First-principles data

ordered Hg0.5Mg0.5S (P3m1, No. 156) by MACE-MPA-0 (machine-learned potential) -> G_VRH 14.72 GPa, aggregate Young's modulus Y (VRH) 40.25 GPa, C11 73.28 GPa, C12 44.76 GPa, C13 34.19 GPa, C33 83.02 GPa